Calculated properties

Q: What does r2SCAN meta-GGA give for Hf4Os3Ir (I4/mmm)?
A: The net magnetic moment μ is 0.0 Bohr magnetons per atom.

Q: What does r²SCAN+rVV10 give for monoclinic Zn2As2O7 (C2/m, #12)?
A: The net magnetic moment μ is 0.0 Bohr magnetons per atom.

Task: estimate the HSE06+D3 result for PdSeS (P212121).
Answer: net magnetic moment μ 0.0 Bohr magnetons per atom

Q: What does GGA-PBE give for tetragonal GdCo2B2 (I4/mmm, #139)?
A: The net magnetic moment μ is 0.0 Bohr magnetons per atom.
As measured, GdCo2B2 (I4/mmm) has a saturation moment per atom of 1.28 μB.

Task: estimate the r2SCAN meta-GGA result for NiAs-type VTe.
Answer: net magnetic moment μ 0.0 Bohr magnetons per atom

Q: What does HSE06 hybrid DFT give for orthorhombic Ca2BiF7 (Imm2, #44)?
A: The net magnetic moment μ is 0.0 Bohr magnetons per atom.

Task: estimate the r²SCAN+rVV10 result for monoclinic KB5O7(OH)2 (P21/c, #14).
Answer: net magnetic moment μ 0.0 Bohr magnetons per atom

Q: What does r2SCAN meta-GGA give for Cs11Ni9O20 (P1) (remark: the magnetic order is undecided)?
A: The net magnetic moment μ is 0.1 Bohr magnetons per atom.